Calculated properties

Within HSE06 (relaxed in HSE06), O_i in amorphous InGaZnO4 (at a site where it rests at charge 0 as a peroxide ion, with O bonded to Ga at 2.05 Å, and O bonded to In at 2.15 Å, In at 2.21 Å, In at 2.65 Å) (remark: a learned potential made the glass; not checked against measurements, and a related check on crystals missed; one site in one model) is found to have a (0/-) charge transition level below the CBM of 0.46 eV, a (-/2-) charge transition level below the CBM of 1.05 eV, a (0/2-) charge transition level above the VBM of 1.77 eV, a (0/-) charge transition level above the VBM of 2.06 eV and a (-/2-) charge transition level above the VBM of 1.47 eV.